Simulation summary

Compound & System & Theory & Remark & Result \\
\hline
NbPt$_2$ in contact with F-terminated diamond (110) & - & r²SCAN with HSE06 band edges & this method failed its lab check & electron barrier height 0.27 eV; hole barrier height 5.02 eV \\
RuAl (110)/trigonal Pr$_2$O$_3$ (0001) & - & r²SCAN+rVV10 with HSE06 band edges & this method failed a lab check: a barrier's change between two metals on one substrate; 4f levels left out & electron barrier height 1.73 eV; hole barrier height 3.46 eV \\
TmIn$_3$ (110)/Gd$_2$O$_3$ (110) & - & r²SCAN+rVV10 with HSE06 band edges & this method failed a lab check: a barrier's change between two metals on one substrate; 4f levels left out & electron barrier height 0.92 eV; hole barrier height 4.47 eV \\
Cr$_3$Si in contact with Si (100), with segregated H & - & r²SCAN with HSE06 band edges & this method failed its lab check & electron barrier height 0.54 eV; hole barrier height 0.58 eV \\
Si→Sn substitution at the NiSi$_2$(001)/Si(001) junction interface & impurity sheet density 1.69×10¹⁴ cm⁻² & r2SCAN & an idealized interface; this method failed its lab check & electron barrier height 0.19 eV; p-type SBH 0.59 eV \\
FeAl in contact with c-BN (001) & - & r²SCAN with HSE06 band edges & this method failed its lab check & electron barrier height 2.94 eV; hole barrier height 2.85 eV \\
P-62m Pd2Ge(10-10) on P63mc CdS(11-20) & - & r²SCAN+rVV10 with HSE06 band edges & this method failed a lab check: a barrier's change between two metals on one substrate & electron barrier height 0.12 eV; hole barrier height 2.07 eV \\
BeAu on O-terminated diamond(001) & - & r²SCAN with HSE06 band edges & this method failed its lab check & electron barrier height 3.13 eV; hole barrier height 2.17 eV \\